Au3Bi5Sb (gold bismuth antimonide) (P31m, no. 157) was studied in r²SCAN, where its mean atomic volume equals 28.1 Å³ per atom.
Pr5Bi4Te (I4/m) was studied in r²SCAN, where its bulk modulus B equals 55 GPa.
Ag4 In4 Na1 Te16 Zn7 (I-4, no. 82) was studied in HSEsol, where its mean atomic volume equals 30.8 Å³ per atom.
Within r²SCAN, the (10-10) surface of Rh2Zn3Sn2 (P63/mmc) is found to have a workfunction of 4.50 eV.
Within r²SCAN, a Cu_{i} center in C4 Hf8 N1 (R-3m, no. 166) (remark: with one C atom pushed out of its site) is found to have a volume occupied by a single inserted Cu atom of 14.7 Å³.
Y7MnAl24O48 (yttrium manganese aluminum oxide) (P1, no. 1) was studied in r²SCAN, where its ρ equals 4.09 g/cm3, its ΔE vs. competing phases equals 58 meV atom⁻¹ and its cohesive energy (E_coh) equals 6.55 eV atom⁻¹.
Within r²SCAN, CdZn2O3 (cadmium zinc oxide) (Cc, no. 9) is found to have a bulk modulus B of 133 GPa.
Within r2SCAN+U, Mn2TiO4 (manganese titanium oxide) (P4322, no. 95) is found to have a G of 55 GPa and a Young modulus of 147 GPa.
Within r2SCAN+rVV10, La2ZnO4 (lanthanum zinc oxide) (Cmce, no. 64) is found to have a G of 65 GPa and a Young modulus of 169 GPa.
Ga4SnSb2Se (I-4) was studied in HSE06, where its mean atomic volume equals 28.1 Å³ per atom.
trechmannite (AgAsS2) was studied in G₀W₀@r2SCAN (with r2SCAN's spin-orbit coupling added), where its theoretical minimum direct band gap (G0W0+SOC) equals 2.36 eV and its theoretical E_g,dir − E_g (G0W0+SOC) equals 0.20 eV.
Within r²SCAN, U2Al (C2/m) is found to have a G of 61 GPa and a Young modulus of 148 GPa.
Within HSEsol, Mg2ZnO3 (P-3m1) is found to have a mean atomic volume of 9.2 Å³ per atom.
Within r2SCANh, Ga15 Ge8 N32 Sb1 Zn8 (I-4, no. 82) is found to have a theoretical E_g (with SOC) of 1.06 eV, a ρ of 6.15 g/cm3 and a ΔE vs. competing phases of 69 meV atom⁻¹.
Co3Sn2 intermetallic (R-3m, no. 166) was studied in r²SCAN (remark: the magnetic order is undecided), where its largest local moment equals 1.61 Bohr magnetons, its volume magnetization μ_0M equals 0.68 T, its magnitude of the spin polarisation P at the Fermi energy equals 25 % and its energy gain of the FM state over the most stable alternative spin configuration equals 2 meV per magnetic atom.
Within r2SCANh, MgZn7Ti8N16 (P1) is found to have a ΔE_f of -1.15 eV atom⁻¹.